Computed values

We ran AM05 on Pb2SnSSe2 (P-3m1) and found that its enthalpy of formation is -0.57 eV atom⁻¹.

When AgZnPO4 (I-4, No. 82) is calculated with r2SCAN meta-GGA, the enthalpy of formation is -1.81 eV atom⁻¹.

When ordered SrS0.8Se0.2 (C2/m, No. 12) is calculated with r2SCAN meta-GGA, the enthalpy of formation is -2.45 eV atom⁻¹.

When In2AlSbAs2 (P-3m1, No. 164) is calculated with revTPSS (remark: doubtful: it includes the strain energy of another functional's geometry), the enthalpy of formation is -0.08 eV atom⁻¹.